Calculated properties

Q: What does transition-state theory on rev-vdW-DF2//r²SCAN+rVV10 give for the reaction C6H9* + H2 → BuCCH + H* at a full inhibitor layer of 1-hexyne (bound by BuCCH → C6H9* + ½ H2; 6.3 per nm²) on Ru (0001), bare (1.57 nm² periodic slab, gas held at 10 Pa) (remark: r2SCAN+rVV10 missed its lab check on layers' densities and losses)?
A: The −kB d ln k_des/d(1/T) of the gaseous product at 250 °C is 1.50 eV and the log10(k_des/s⁻¹) of the gaseous product at 250 °C is 6.5.